Q: What does binary-encounter-Bethe (BEB) theory on G0W0 levels//ωB97X-D3(BJ) give for gaseous SiMe(OSiH3) (name: methyl(siloxo)silicon) (remark: not checked against measurements)?
A: The Maxwellian electron-impact ionization rate coefficient at T<sub>e</sub> = 2 eV is 4.6e-16 m³/s, the Maxwellian electron-impact ionization rate coefficient at T<sub>e</sub> = 3 eV is 3.2e-15 m³/s, the Maxwellian electron-impact ionization rate coefficient at T<sub>e</sub> = 5 eV is 1.9e-14 m³/s and the Maxwellian electron-impact ionization rate coefficient at T<sub>e</sub> = 10 eV is 9.3e-14 m³/s.

Q: What does binary-encounter-Bethe (BEB) theory on G0W0 levels//ωB97X-D3(BJ) give for gaseous nBu (name: butyl radical) (remark: not checked against measurements)?
A: The Maxwellian electron-impact ionization rate coefficient at T<sub>e</sub> = 2 eV is 2.8e-16 m³/s, the Maxwellian electron-impact ionization rate coefficient at T<sub>e</sub> = 3 eV is 2.2e-15 m³/s, the Maxwellian electron-impact ionization rate coefficient at T<sub>e</sub> = 5 eV is 1.5e-14 m³/s and the Maxwellian electron-impact ionization rate coefficient at T<sub>e</sub> = 10 eV is 8e-14 m³/s.

Q: What does binary-encounter-Bethe (BEB) theory on Hartree-Fock orbitals with an ωB97M-V threshold give for gaseous Zn(OAc)2 (name: bis(acetato)zinc) (remark: not checked against measurements)?
A: The Maxwellian electron-impact ionization rate coefficient at T<sub>e</sub> = 2 eV is 1.5e-16 m³/s, the Maxwellian electron-impact ionization rate coefficient at T<sub>e</sub> = 3 eV is 1.5e-15 m³/s and the Maxwellian electron-impact ionization rate coefficient at T<sub>e</sub> = 5 eV is 1.3e-14 m³/s.

Task: estimate the binary-encounter-Bethe (BEB) theory on G0W0 levels//ωB97X-D3(BJ) result for gaseous SiF2(NH2) (name: amidodifluorosilicon) (remark: not checked against measurements).
Answer: Maxwellian electron-impact ionization rate coefficient at T<sub>e</sub> = 2 eV 1.4e-16 m³/s, Maxwellian electron-impact ionization rate coefficient at T<sub>e</sub> = 3 eV 1.1e-15 m³/s, Maxwellian electron-impact ionization rate coefficient at T<sub>e</sub> = 5 eV 7.4e-15 m³/s and Maxwellian electron-impact ionization rate coefficient at T<sub>e</sub> = 10 eV 4.3e-14 m³/s

Q: What does binary-encounter-Bethe (BEB) theory on G0W0 levels//ωB97X-D3(BJ) give for gaseous Ru(C6H6)(cod) (name: (benzene)(1,5-cyclooctadiene)ruthenium) (remark: not checked against measurements)?
A: The Maxwellian electron-impact ionization rate coefficient at T<sub>e</sub> = 2 eV is 3.3e-15 m³/s, the Maxwellian electron-impact ionization rate coefficient at T<sub>e</sub> = 3 eV is 1.8e-14 m³/s, the Maxwellian electron-impact ionization rate coefficient at T<sub>e</sub> = 5 eV is 8.6e-14 m³/s and the Maxwellian electron-impact ionization rate coefficient at T<sub>e</sub> = 10 eV is 3.7e-13 m³/s.